With r²SCAN, we obtain for CsRb2TaSe4 (space group I-42m) a ρ of 4.365 g/cm³, a ⟨dNN⟩ of 2.804 Å, a lattice parameter a of 8.356 Å, a cell parameter along the c axis of 8.726 Å and a d_avg (Se site to first-shell neighbours) of 2.410 Å.
Calculations on CsCuC2 (space group P4/mmm) with r²SCAN yield a ρ of 3.242 g/cm³, a ⟨dNN⟩ of 1.943 Å, a lattice parameter a of 4.799 Å, a cell parameter along the c axis of 4.904 Å and a Cs-site bond length averaged over the 8 nearest neighbours of 3.450 Å.
With r²SCAN, we obtain for Au5In (space group R32) a ρ of 16.82 g/cm³, a ⟨dNN⟩ of 2.910 Å, a lattice parameter a of 5.055 Å, a cell parameter along the c axis of 14.71 Å and an Au-site bond length averaged over the 12 nearest neighbours of 2.947 Å.
With r²SCAN, we obtain for BaBiO2Br (space group I4mm) a ρ of 6.658 g/cm³, a ⟨dNN⟩ of 2.552 Å, a lattice parameter a of 4.070 Å, a cell parameter along the c axis of 13.80 Å and a Br-site bond length averaged over the 20 nearest neighbours of 3.862 Å.
With r²SCAN, we obtain for YScO2S (space group P4mm) a ρ of 3.861 g/cm³, a ⟨dNN⟩ of 2.184 Å, a lattice parameter a of 3.820 Å, a cell parameter along the c axis of 5.832 Å and an Y-site bond length averaged over the 4 nearest neighbours of 2.287 Å.
With r²SCAN, we obtain for CaLaPTe (space group R3m) a ρ of 4.645 g/cm³, a ⟨dNN⟩ of 3.029 Å, a lattice parameter a of 4.385 Å, a cell parameter along the c axis of 21.74 Å and a P-site bond length averaged over the 6 nearest neighbours of 2.985 Å.
Calculations on L12 Ni3Ge with r²SCAN (remark: doubtful) yield a ρ of 9.368 g/cm³.
Calculations on Ru3Al5 (space group Pmm2) with GGA-PBEsol yield a ρ of 6.447 g/cm³, a ⟨dNN⟩ of 2.539 Å, a lattice parameter a of 2.955 Å, a b-axis lattice constant of 7.177 Å, a cell parameter along the c axis of 5.321 Å and a Ru-site bond length averaged over the 12 nearest neighbours of 2.717 Å.
With GGA-PBEsol, we obtain for Co2NiFe3 (space group C2/m) a ρ of 8.716 g/cm³, a ⟨dNN⟩ of 2.417 Å, a lattice parameter a of 7.287 Å, a b-axis lattice constant of 3.740 Å, a cell parameter along the c axis of 4.870 Å and a conventional-cell β of 98.91 deg.
With r²SCAN, we obtain for Mg2V2Zr (space group I4/mmm) (remark: not the ground state; doubtful) a ρ of 4.420 g/cm³, a ⟨dNN⟩ of 2.789 Å, a lattice parameter a of 2.789 Å, a cell parameter along the c axis of 23.35 Å and a V-site bond length averaged over the 12 nearest neighbours of 2.935 Å.
Calculations on MnPtCl6 (space group R-3) with HSE yield a ρ of 4.252 g/cm³, a ⟨dNN⟩ of 2.358 Å, a lattice parameter a of 6.140 Å, a cell parameter along the c axis of 16.61 Å and a Cl-site bond length averaged over the 2 nearest neighbours of 2.445 Å.
Calculations on BiSb3Te6 (space group Cm) with r2SCAN+D3(BJ) yield a ρ of 6.603 g/cm³, a ⟨dNN⟩ of 3.026 Å, a lattice parameter a of 21.35 Å, a b-axis lattice constant of 4.287 Å, a cell parameter along the c axis of 7.414 Å and a conventional-cell β of 96.66 deg.
Calculations on ordered PbBrI0.5Cl0.5 (space group Pm) with r2SCAN+rVV10 yield a ρ of 5.655 g/cm³, a ⟨dNN⟩ of 3.001 Å, a mean nearest-neighbour (NN) distance of iodine for a coordination number of 3 of 3.225 Å and a mean nearest-neighbour (NN) distance of chlorine for a coordination number of 3 of 2.915 Å.
Calculations on Lu3FeSb (space group Pm-3m) with GGA-PBEsol yield a ρ of 9.776 g/cm³, a lattice parameter a of 4.923 Å and a d_avg (Lu site to first-shell neighbours) of 2.462 Å.
Calculations on Fe3Ge (space group Fm-3m) (+1% (110) biaxial strain) with r²SCAN yield a ρ of 8.307 g/cm³, a ⟨dNN⟩ of 2.481 Å, a minimum distance from Fe to its nearest neighbors of 2.480 Å, a longest Fe bond length in the first coordination shell of 2.517 Å and a strain perpendicular to the (110) plane of -1.091 %.
Calculations on Na2HgSiSe4 (space group I-42m) with HSE yield a ρ of 5.020 g/cm³, a ⟨dNN⟩ of 2.557 Å, a lattice parameter a of 7.608 Å, a cell parameter along the c axis of 6.750 Å and a Na-site bond length averaged over the 14 nearest neighbours of 3.455 Å.
With r2SCAN+rVV10, we obtain for Mo3S5Te (space group P31m) a ρ of 5.341 g/cm³, a ⟨dNN⟩ of 2.419 Å, a lattice parameter a of 5.737 Å, a cell parameter along the c axis of 6.279 Å and a Mo-site bond length averaged over the 6 nearest neighbours of 2.491 Å.
With r2SCAN+D3(BJ), we obtain for ordered AlTe0.75S0.25 (space group Cm) a ρ of 3.721 g/cm³, a ⟨dNN⟩ of 2.517 Å, a lattice parameter a of 18.38 Å, a b-axis lattice constant of 3.977 Å, a cell parameter along the c axis of 6.855 Å and a conventional-cell β of 111.4 deg.
With rVV10, we obtain for At2I (space group C2) a ρ of 6.644 g/cm³, a ⟨dNN⟩ of 3.081 Å, a lattice parameter a of 7.840 Å, a b-axis lattice constant of 4.599 Å, a cell parameter along the c axis of 15.17 Å and a conventional-cell β of 91.57 deg.
With r²SCAN, we obtain for Mo2H (space group C2/m) a ρ of 9.536 g/cm³, a ⟨dNN⟩ of 2.016 Å, a lattice parameter a of 4.604 Å, a b-axis lattice constant of 3.091 Å, a cell parameter along the c axis of 4.781 Å and a conventional-cell β of 99.08 deg.
With HSE, we obtain for AgAuInBS4 (space group I-4) a ρ of 5.783 g/cm³, a ⟨dNN⟩ of 2.159 Å, a lattice parameter a of 5.641 Å, a cell parameter along the c axis of 10.08 Å, a mean nearest-neighbour (NN) distance of silver for a coordination number of 4 of 2.615 Å and a mean nearest-neighbour (NN) distance of gold for a coordination number of 4 of 2.501 Å.
Experimentally, TeO2 (phase not stated) has a density of 5.91 g/cm³ (one of two forms listed, form not named). With r2SCAN+D3(BJ), we obtain for TeO2 (space group P42/mbc) a ρ of 5.460 g/cm³, a ⟨dNN⟩ of 1.874 Å, a lattice parameter a of 8.521 Å, a cell parameter along the c axis of 5.348 Å and a mean nearest-neighbour (NN) distance of tellurium for a coordination number of 3 of 1.907 Å.
Calculations on Ru3Cu2Al5 (space group P2/m) with r²SCAN yield a ρ of 7.149 g/cm³, a ⟨dNN⟩ of 2.546 Å, a lattice parameter a of 6.489 Å, a b-axis lattice constant of 3.049 Å, a cell parameter along the c axis of 6.643 Å and a conventional-cell β of 92.54 deg.
With r²SCAN, we obtain for TiV2Au (space group F-43m) a ρ of 9.668 g/cm³, a ⟨dNN⟩ of 2.684 Å, a lattice parameter a of 6.199 Å and an Au-site bond length averaged over the 8 nearest neighbours of 2.684 Å.
Calculations on MgCdZnSe3 (space group Cm) with r²SCAN yield a ρ of 4.702 g/cm³, a ⟨dNN⟩ of 2.509 Å, a lattice parameter a of 13.87 Å, a b-axis lattice constant of 4.168 Å, a cell parameter along the c axis of 5.930 Å and a conventional-cell β of 115.3 deg.
Calculations on Ru3Ga (space group Fm-3m) with r²SCAN yield a ρ of 11.06 g/cm³, a ⟨dNN⟩ of 2.629 Å, a lattice parameter a of 6.072 Å and a Ru-site bond length averaged over the 8 nearest neighbours of 2.629 Å.
Calculations on V2CrCo6Al3 (space group Immm) with r²SCAN yield a ρ of 7.006 g/cm³, a ⟨dNN⟩ of 2.454 Å, a lattice parameter a of 4.031 Å, a b-axis lattice constant of 5.724 Å, a cell parameter along the c axis of 12.09 Å and a mean nearest-neighbour (NN) distance of chromium for a coordination number of 8 of 2.505 Å.
With HSE, we obtain for NaRbSe (space group P4/nmm) a ρ of 2.976 g/cm³, a ⟨dNN⟩ of 2.958 Å, a lattice parameter a of 5.010 Å, a cell parameter along the c axis of 8.334 Å and a Rb-site bond length averaged over the 4 nearest neighbours of 3.345 Å.
Measurements on RhAsTe (pyrite type, Pa-3) find a density of 8.66 g/cm³ (298 K, X-ray density). Calculations on RhAsTe (space group Pmn2_1) with r²SCAN yield a ρ of 8.216 g/cm³, a ⟨dNN⟩ of 2.527 Å, a lattice parameter a of 3.908 Å, a b-axis lattice constant of 5.081 Å, a cell parameter along the c axis of 6.218 Å and a Rh-site bond length averaged over the 6 nearest neighbours of 2.567 Å.
Calculations on ZrSi2C3 (space group P3m1) with r²SCAN yield a ρ of 4.134 g/cm³, a ⟨dNN⟩ of 1.949 Å, a lattice parameter a of 3.234 Å, a cell parameter along the c axis of 16.27 Å and a Zr-site bond length averaged over the 4 nearest neighbours of 2.127 Å.
With r²SCAN, we obtain for V2MoW (space group Pmmm) a ρ of 10.93 g/cm³, a ⟨dNN⟩ of 2.622 Å, a mean nearest-neighbour (NN) distance of molybdenum for a coordination number of 8 of 2.661 Å and a mean nearest-neighbour (NN) distance of tungsten for a coordination number of 8 of 2.661 Å.
With r²SCAN, we obtain for Au3Sn (space group Pmmn) a ρ of 15.42 g/cm³, a ⟨dNN⟩ of 2.908 Å, a lattice parameter a of 5.133 Å, a b-axis lattice constant of 5.886 Å, a cell parameter along the c axis of 5.059 Å and an Au-site bond length averaged over the 12 nearest neighbours of 3.004 Å.